Relaxed structures from a DFT study of Si on C's site at the C core of the 90° Shockley partial in SiC (F-43m)

They can include metastable forms and reference structures, such as a clean host or a free molecule. Learned potentials proposed many of the starting structures, and made any amorphous part.

The defect in the dipole's cell (C287Si289), relaxed in r2SCAN:
576
Lattice="15.0888 -15.1411 0.0158 16.9147 15.1411 -0.0209 0 0 12.3218" pbc="T T T"
Si 17.46 -12.284 0.013
C 12.057 -10.412 0.012
Si 13.84 -9.777 0.011
C 8.442 -7.875 0.017
C 13.823 -7.882 0.007
Si 15.608 -7.255 0.006
C 15.641 -5.365 0.006
C 20.931 -5.378 0.004
Si 22.708 -4.781 0.017
Si 6.6 -4.691 0.011
Si 17.426 -4.736 0.004
C 22.764 -2.886 0.015
C 27.86 -2.922 0.016
C 6.524 -2.801 0.006
C 12.19 -2.824 0
C 17.524 -2.848 0.003
Si 2.878 -2.194 0.012
Si 14.026 -2.199 0.002
C 2.621 -0.307 0.034
C 14.282 -0.316 0.003
Si 0.818 0.322 0.007
Si 6.051 0.362 0.017
C 16.272 2.209 -0.003
C 27.277 2.155 0.016
Si 18.074 2.843 -0.006
Si 29.054 2.833 0
Si 12.822 2.895 -0.001
C 18.151 4.734 -0.001
C 23.54 4.7 0.031
C 12.867 4.76 0.004
Si 25.351 5.34 0.005
Si 14.629 5.375 0.001
Si 19.947 5.358 0.003
C 9.342 7.238 -0.004
C 14.638 7.253 0.004
C 19.966 7.256 0.001
Si 11.109 7.84 0.021
Si 16.401 7.887 -0.002
Si 21.754 7.892 0.005
C 16.366 9.774 -0.005
C 21.73 9.793 -0.004
Si 12.835 10.349 0.008
Si 18.13 10.41 -0.007
C 18.035 12.299 -0.014
Si 14.487 12.901 -0.01
Si 10.909 0.5 0.137
Si 23.533 2.781 0.076
C 11.092 9.698 0.052
Si 24.548 -2.3 0.156
C 25.16 -0.48 0.734
Si 8.81 0.505 1.166
C 9.407 -2.731 1.449
C 26.665 -0.497 1.378
C 20.032 -10.366 1.53
Si 16.509 -9.77 1.548
C 11.13 -7.884 1.547
C 16.493 -7.883 1.546
C 21.778 -7.881 1.537
Si 12.93 -7.252 1.548
Si 23.549 -7.293 1.547
Si 18.263 -7.25 1.543
C 12.964 -5.352 1.548
C 18.293 -5.368 1.543
C 7.548 -5.293 1.548
Si 20.068 -4.752 1.543
Si 9.366 -4.658 1.508
Si 14.768 -4.73 1.547
C 20.149 -2.868 1.538
C 14.87 -2.838 1.549
Si 21.926 -2.27 1.548
Si 11.333 -2.152 1.527
Si 16.684 -2.205 1.542
C 22.168 -0.378 1.487
C 16.907 -0.318 1.536
Si 18.72 0.313 1.513
Si 30.204 0.312 1.527
C 3.262 2.23 1.535
C 13.644 2.216 1.54
C 18.948 2.202 1.532
C 8.447 2.319 1.466
Si 15.421 2.849 1.54
Si 20.784 2.812 1.536
Si 4.984 2.905 1.517
Si 10.198 2.945 1.524
C 15.494 4.735 1.54
C 20.841 4.717 1.544
C 26.244 4.671 1.539
C 10.22 4.793 1.537
Si 6.698 5.403 1.507
Si 11.991 5.375 1.544
Si 17.273 5.369 1.539
C 17.291 7.26 1.54
C 22.664 7.262 1.549
Si 13.752 7.868 1.546
Si 19.07 7.893 1.539
C 13.722 9.744 1.549
C 19.042 9.789 1.536
Si 15.469 10.392 1.538
Si 20.821 10.435 1.535
C 15.383 12.277 1.53
Si 17.12 12.93 1.528
C 16.908 14.821 1.527
C 13.062 -12.935 1.552
Si 14.822 -12.293 1.554
C 14.742 -10.404 1.55
Si 11.133 -9.8 1.553
Si 7.543 -7.224 1.559
C 23.547 -5.443 1.555
Si 25.299 -4.84 1.62
C 3.826 -2.81 1.556
Si 26.99 -2.341 1.571
Si 5.611 -2.142 1.569
C 5.339 -0.255 1.614
C 11.749 -0.301 1.589
Si 3.484 0.345 1.566
Si 13.491 0.326 1.559
Si 26.274 2.733 1.56
Si 22.647 5.342 1.567
C 11.994 7.235 1.556
C 25.276 -2.993 1.706
C 24.377 2.12 1.659
Si 23.915 0.243 1.899
C 9.087 -0.277 2.892
Si 8.598 -2.103 3.021
C 29.309 -0.337 3.024
Si 21.332 0.27 3.02
Si 27.447 0.265 2.981
Si 7.578 2.948 3.015
C 7.58 4.802 3.042
C 15.72 -12.925 3.093
Si 17.468 -12.284 3.095
C 12.054 -10.418 3.09
C 17.398 -10.401 3.088
Si 13.838 -9.78 3.089
Si 19.152 -9.759 3.081
C 8.441 -7.878 3.096
C 13.825 -7.885 3.086
C 19.134 -7.887 3.082
Si 15.609 -7.255 3.085
Si 20.897 -7.273 3.079
Si 10.236 -7.228 3.084
C 15.645 -5.365 3.084
C 20.905 -5.415 3.083
C 10.255 -5.3 3.071
Si 22.672 -4.845 3.088
Si 12.078 -4.703 3.087
Si 17.431 -4.735 3.082
Si 6.651 -4.632 3.093
C 22.678 -3.018 3.084
C 27.867 -2.915 3.111
C 12.159 -2.805 3.096
C 17.531 -2.847 3.08
C 6.646 -2.666 3.092
Si 2.872 -2.196 3.091
Si 14.016 -2.192 3.091
Si 19.322 -2.223 3.076
C 2.632 -0.305 3.091
C 14.281 -0.309 3.114
C 19.535 -0.333 3.057
Si 0.835 0.324 3.078
Si 10.858 0.345 3.091
Si 16.084 0.324 3.089
C 11.012 2.235 3.059
C 16.277 2.212 3.079
C 21.652 2.161 3.095
C 27.254 2.166 3.069
C 5.822 2.353 3.069
Si 18.077 2.845 3.074
Si 29.041 2.823 3.065
Si 12.787 2.85 3.075
C 12.848 4.729 3.081
C 18.154 4.739 3.078
C 23.541 4.694 3.126
Si 25.35 5.335 3.086
Si 9.344 5.398 3.072
Si 14.619 5.36 3.081
Si 19.951 5.364 3.081
C 14.632 7.24 3.084
C 9.341 7.252 3.08
C 19.975 7.27 3.079
Si 11.111 7.842 3.098
Si 16.398 7.881 3.081
Si 21.768 7.916 3.083
C 11.098 9.695 3.124
C 16.365 9.768 3.078
C 21.761 9.837 3.075
Si 12.837 10.35 3.096
Si 18.128 10.407 3.075
C 18.033 12.296 3.068
Si 14.48 12.913 3.063
Si 6.014 0.503 3.216
Si 23.527 2.77 3.182
Si 24.361 -2.349 3.256
C 23.836 -0.51 3.734
Si 8.105 0.511 4.251
C 22.297 -0.501 4.408
C 26.756 -0.38 4.546
C 8.437 2.32 4.549
C 13.045 -12.937 4.626
Si 14.814 -12.298 4.631
C 14.737 -10.408 4.63
C 20.031 -10.363 4.631
Si 11.152 -9.776 4.63
Si 16.506 -9.773 4.628
C 11.141 -7.869 4.623
C 16.49 -7.886 4.626
C 21.779 -7.88 4.62
Si 18.26 -7.254 4.622
Si 23.549 -7.285 4.635
Si 7.542 -7.224 4.635
Si 12.936 -7.246 4.625
C 12.97 -5.351 4.622
C 18.287 -5.375 4.623
C 23.548 -5.43 4.641
C 7.548 -5.296 4.632
Si 20.061 -4.767 4.622
Si 9.363 -4.66 4.623
Si 14.774 -4.729 4.623
C 20.134 -2.892 4.62
C 3.81 -2.829 4.626
C 14.88 -2.841 4.623
C 9.399 -2.733 4.619
Si 21.906 -2.33 4.608
Si 26.97 -2.276 4.63
Si 16.692 -2.204 4.62
Si 5.576 -2.143 4.63
C 16.925 -0.318 4.619
Si 3.423 0.337 4.65
Si 13.424 0.339 4.648
Si 18.726 0.317 4.6
Si 30.169 0.31 4.581
C 3.256 2.23 4.625
C 13.631 2.219 4.62
C 18.941 2.208 4.615
Si 15.417 2.847 4.617
Si 20.767 2.826 4.617
Si 26.345 2.814 4.634
Si 4.979 2.91 4.621
Si 10.193 2.899 4.597
C 15.491 4.734 4.621
C 20.835 4.727 4.624
C 26.281 4.718 4.62
C 10.216 4.764 4.607
Si 6.7 5.4 4.593
Si 11.986 5.363 4.622
Si 17.272 5.367 4.619
Si 22.64 5.36 4.64
C 11.992 7.225 4.631
C 17.29 7.256 4.62
C 22.66 7.273 4.626
Si 13.752 7.861 4.626
Si 19.069 7.889 4.62
C 13.725 9.734 4.627
C 19.039 9.782 4.615
Si 15.469 10.393 4.617
Si 20.815 10.425 4.615
C 15.381 12.283 4.607
Si 17.119 12.932 4.606
C 16.901 14.825 4.591
Si 25.306 -4.832 4.675
C 25.285 -2.977 4.726
Si 11.29 -2.154 4.651
C 5.165 -0.281 4.684
C 11.565 -0.27 4.695
C 24.561 2.151 4.725
Si 25.008 0.261 4.925
C 7.825 -0.283 5.961
Si 21.487 0.263 6.04
Si 8.319 -2.136 6.094
C 19.611 -0.335 6.098
C 29.367 -0.34 6.131
Si 16.077 0.323 6.148
Si 27.573 0.263 6.088
C 21.686 2.166 6.13
C 5.874 2.256 6.145
Si 7.587 2.933 6.102
C 7.579 4.788 6.127
Si 9.344 5.382 6.146
C 18.035 12.299 6.15
Si 14.478 12.906 6.144
C 15.711 -12.926 6.174
Si 17.46 -12.284 6.174
C 12.056 -10.411 6.171
C 17.396 -10.397 6.169
Si 13.839 -9.776 6.171
Si 19.149 -9.743 6.163
C 8.443 -7.871 6.176
C 13.824 -7.881 6.168
C 19.137 -7.869 6.163
Si 15.608 -7.254 6.167
Si 20.907 -7.256 6.161
Si 10.242 -7.235 6.164
C 15.643 -5.363 6.166
C 20.928 -5.382 6.166
C 10.271 -5.324 6.15
Si 22.702 -4.791 6.18
Si 6.6 -4.691 6.172
Si 12.089 -4.714 6.162
Si 17.43 -4.734 6.163
C 22.755 -2.905 6.179
C 27.855 -2.922 6.164
C 6.524 -2.801 6.168
C 12.19 -2.823 6.16
C 17.533 -2.845 6.16
Si 2.878 -2.194 6.175
Si 14.027 -2.198 6.162
Si 19.33 -2.22 6.151
C 2.62 -0.307 6.197
C 14.281 -0.315 6.162
Si 0.817 0.322 6.171
Si 6.051 0.362 6.179
C 16.272 2.211 6.157
C 27.272 2.162 6.165
C 11.068 2.344 6.153
Si 18.073 2.845 6.153
Si 23.541 2.802 6.191
Si 29.048 2.832 6.155
Si 12.821 2.896 6.16
C 18.151 4.735 6.16
C 23.543 4.713 6.172
C 12.867 4.76 6.165
Si 25.352 5.345 6.161
Si 14.629 5.375 6.163
Si 19.948 5.359 6.164
C 9.342 7.236 6.154
C 14.638 7.252 6.167
C 19.966 7.257 6.163
Si 11.11 7.836 6.17
Si 16.402 7.887 6.161
Si 21.754 7.894 6.167
C 11.093 9.691 6.188
C 16.367 9.774 6.159
C 21.731 9.794 6.158
Si 12.834 10.348 6.162
Si 18.13 10.41 6.156
Si 24.526 -2.33 6.311
Si 10.908 0.5 6.299
C 25.069 -0.504 6.716
Si 8.81 0.505 7.328
C 26.588 -0.498 7.477
C 9.408 -2.73 7.609
C 22.146 -0.377 7.64
Si 18.73 0.313 7.65
C 8.447 2.318 7.627
C 13.053 -12.934 7.71
Si 14.816 -12.295 7.713
C 14.739 -10.405 7.71
C 20.03 -10.369 7.691
Si 11.135 -9.795 7.712
Si 16.507 -9.771 7.709
C 11.132 -7.88 7.708
C 16.491 -7.885 7.706
C 21.774 -7.887 7.697
Si 12.931 -7.25 7.709
Si 18.261 -7.252 7.705
Si 23.546 -7.303 7.708
Si 7.544 -7.224 7.719
C 23.543 -5.457 7.716
C 12.965 -5.351 7.708
C 18.289 -5.37 7.704
C 7.549 -5.292 7.708
Si 20.064 -4.756 7.706
Si 9.366 -4.658 7.669
Si 14.769 -4.729 7.706
C 20.144 -2.87 7.699
C 3.827 -2.811 7.718
C 14.872 -2.838 7.707
Si 21.921 -2.276 7.707
Si 26.973 -2.336 7.707
Si 11.334 -2.151 7.687
Si 16.686 -2.205 7.698
Si 5.611 -2.142 7.73
C 11.75 -0.3 7.749
C 16.913 -0.319 7.681
Si 3.484 0.344 7.727
Si 13.492 0.327 7.718
Si 30.176 0.312 7.678
C 3.261 2.229 7.696
C 13.644 2.217 7.701
C 18.954 2.201 7.685
Si 15.421 2.849 7.7
Si 20.791 2.81 7.689
Si 26.274 2.752 7.7
Si 4.983 2.903 7.678
Si 10.198 2.944 7.685
C 15.494 4.735 7.703
C 20.846 4.714 7.701
C 26.249 4.684 7.697
C 10.219 4.792 7.698
Si 22.654 5.336 7.725
Si 6.696 5.398 7.668
Si 11.99 5.375 7.704
Si 17.273 5.368 7.701
C 11.991 7.236 7.714
C 17.291 7.259 7.702
C 22.667 7.259 7.709
Si 13.749 7.87 7.707
Si 19.071 7.893 7.701
C 13.716 9.747 7.708
C 19.042 9.788 7.698
Si 15.465 10.394 7.698
Si 20.821 10.434 7.697
C 15.375 12.28 7.687
Si 17.113 12.931 7.687
C 16.89 14.822 7.683
Si 25.305 -4.88 7.759
C 25.292 -3.055 7.815
C 5.339 -0.256 7.776
C 24.39 2.188 7.754
Si 23.926 0.346 7.857
C 9.088 -0.277 9.054
Si 27.395 0.27 9.143
C 17.394 -10.404 9.248
Si 13.836 -9.781 9.249
Si 19.148 -9.764 9.242
C 13.823 -7.886 9.247
C 19.128 -7.894 9.243
Si 15.607 -7.257 9.246
Si 20.89 -7.284 9.24
Si 10.238 -7.225 9.245
C 15.642 -5.368 9.245
C 20.892 -5.431 9.246
C 10.256 -5.299 9.232
Si 12.079 -4.702 9.248
Si 17.426 -4.738 9.243
C 22.655 -3.045 9.246
C 17.523 -2.851 9.239
Si 19.31 -2.227 9.235
Si 8.599 -2.103 9.182
C 2.627 -0.306 9.249
C 19.497 -0.335 9.202
C 29.279 -0.335 9.177
Si 0.828 0.323 9.233
Si 16.09 0.322 9.245
Si 21.278 0.278 9.169
C 11.012 2.235 9.22
C 16.28 2.21 9.238
C 27.236 2.172 9.225
C 5.822 2.351 9.23
Si 18.082 2.84 9.232
Si 29.032 2.821 9.223
Si 7.577 2.946 9.176
Si 12.787 2.852 9.236
C 12.846 4.731 9.243
C 18.158 4.735 9.238
C 7.579 4.799 9.203
Si 25.356 5.338 9.246
Si 9.343 5.395 9.234
Si 14.618 5.361 9.242
Si 19.955 5.36 9.242
C 9.339 7.247 9.242
C 14.63 7.242 9.245
C 19.977 7.266 9.24
Si 16.397 7.882 9.241
Si 21.771 7.91 9.245
C 16.362 9.769 9.238
C 21.762 9.832 9.237
Si 18.126 10.407 9.235
C 18.029 12.296 9.227
Si 14.468 12.917 9.218
C 15.716 -12.927 9.252
Si 17.465 -12.287 9.255
C 12.052 -10.418 9.25
C 8.442 -7.876 9.257
Si 22.657 -4.867 9.251
Si 6.652 -4.634 9.255
C 27.851 -2.902 9.262
C 12.16 -2.805 9.257
C 6.646 -2.667 9.253
Si 2.869 -2.197 9.251
Si 14.017 -2.192 9.251
C 14.285 -0.309 9.272
Si 10.86 0.346 9.252
C 21.652 2.159 9.253
Si 23.543 2.754 9.334
C 23.548 4.685 9.288
Si 11.11 7.837 9.26
C 11.095 9.687 9.284
Si 12.829 10.355 9.254
Si 24.408 -2.504 9.358
Si 6.014 0.502 9.377
Si 23.767 -0.43 9.965
Si 8.105 0.511 10.412
C 22.045 -0.499 10.654
Si 30.165 0.308 10.734
C 8.437 2.32 10.711
C 16.898 14.824 10.746
C 13.039 -12.939 10.786
Si 14.81 -12.3 10.791
C 14.735 -10.41 10.791
C 20.03 -10.364 10.791
Si 11.158 -9.768 10.791
Si 16.504 -9.776 10.789
C 11.144 -7.864 10.785
C 16.486 -7.89 10.787
C 21.778 -7.883 10.781
Si 18.255 -7.259 10.783
Si 23.548 -7.289 10.798
Si 7.543 -7.227 10.797
Si 12.937 -7.244 10.786
C 18.278 -5.383 10.785
C 23.548 -5.435 10.804
C 7.548 -5.297 10.794
C 12.97 -5.35 10.783
Si 20.049 -4.777 10.784
Si 9.363 -4.661 10.784
Si 14.772 -4.73 10.785
C 20.109 -2.91 10.783
C 3.809 -2.83 10.785
C 14.878 -2.842 10.784
C 9.4 -2.733 10.78
Si 21.871 -2.343 10.776
Si 26.973 -2.278 10.803
Si 11.291 -2.154 10.812
Si 16.688 -2.207 10.782
Si 5.576 -2.143 10.79
C 26.794 -0.378 10.76
C 5.164 -0.282 10.843
C 16.919 -0.321 10.781
Si 3.421 0.336 10.808
Si 13.428 0.338 10.808
Si 18.715 0.313 10.766
C 3.254 2.229 10.784
C 13.633 2.219 10.781
C 18.942 2.203 10.776
Si 15.419 2.845 10.777
Si 20.77 2.822 10.781
Si 26.359 2.842 10.804
Si 4.979 2.909 10.782
Si 10.193 2.899 10.759
C 15.492 4.733 10.781
C 20.837 4.723 10.786
C 26.293 4.737 10.783
C 10.216 4.764 10.769
Si 22.645 5.346 10.807
Si 6.699 5.398 10.754
Si 11.984 5.365 10.786
Si 17.273 5.364 10.779
C 11.99 7.229 10.798
C 17.29 7.255 10.78
C 22.663 7.264 10.789
Si 13.749 7.864 10.786
Si 19.069 7.888 10.78
C 13.719 9.739 10.787
C 19.038 9.781 10.774
Si 15.465 10.395 10.776
Si 20.815 10.424 10.775
C 15.375 12.285 10.764
Si 17.115 12.932 10.764
Si 25.314 -4.851 10.851
C 25.307 -3.011 10.902
C 11.568 -0.27 10.855
C 24.592 2.211 10.937
Si 25.158 0.377 11.369
C 7.824 -0.284 12.121
Si 21.409 0.264 12.249
C 15.711 -12.926 12.333
C 17.396 -10.397 12.33
Si 19.149 -9.742 12.324
C 19.138 -7.869 12.324
Si 20.909 -7.253 12.322
Si 10.241 -7.236 12.326
C 10.27 -5.325 12.312
Si 12.088 -4.714 12.323
Si 19.317 -2.223 12.319
Si 8.318 -2.136 12.254
C 19.567 -0.335 12.294
C 29.409 -0.345 12.304
Si 16.078 0.321 12.315
Si 27.637 0.254 12.283
C 21.673 2.161 12.303
C 5.874 2.257 12.306
C 11.069 2.344 12.314
Si 7.587 2.934 12.263
C 7.579 4.789 12.289
Si 9.345 5.384 12.308
